DFT results

Crystal, Space group, Functional, Remark, RbSeO4F–KSeO4F mixing energy (P-1 endmembers as reference) [meV/atom]
KRbSe2O8F2, "P1, #1", r2SCAN0, doubtful: it includes the strain energy of another functional's geometry, 1.608